Calculated properties

## tetragonal Ga2ZnSiAs4 [I-42m]
r²SCAN results
mh* along the heaviest direction: 0.39 m_0
VB1–VB2 splitting at the VBM: 0.07 eV
minimum splitting between the top two valence bands near the VBM: 0.00 eV
energy separation between the VBM and the opposite-spin valence band edge: 0.00 eV

## wurtzite BeTe
r²SCAN results
mh* along the heaviest direction: 0.85 m_0
VB1–VB2 splitting at the VBM: 0.00 eV
minimum splitting between the top two valence bands near the VBM: 0.00 eV
energy separation between the VBM and the opposite-spin valence band edge: 0.00 eV

## monoclinic Mg9Zn2O11HF [P2/m]
r2SCAN+rVV10 results
remark: or more
mh* along the heaviest direction: 50 m_0

## tetragonal Ta4K6O13 [P4/mmm]
a calculation of effective masses (r2SCAN on HSE06's structure, without spin-orbit coupling) results
remark: or more
mh* along the heaviest direction: 50 m_0

## monoclinic CdMgCa3O5 [Cm]
r²SCAN results
remark: or more
mh* along the heaviest direction: 50 m_0

## trigonal SnSrF6 [P-31c]
r²SCAN results
remark: or more
mh* along the heaviest direction: 50 m_0

## orthorhombic Al5Cu2Li3S10 [Pna2_1]
r²SCAN results
remark: or more
mh* along the heaviest direction: 50 m_0

## orthorhombic SrB5C2N2H3 [Cmc2_1]
a calculation of effective masses (r2SCAN on HSE06's structure, without spin-orbit coupling) results
remark: or more
mh* along the heaviest direction: 50 m_0

## trigonal GaScAgYO5 [P31m]
r²SCAN results
remark: or more
mh* along the heaviest direction: 50 m_0